Calculations on a (010) slab of RuNi3N in #12 (11.8 Å thick film) with PBE yield a work function of 4.88 eV.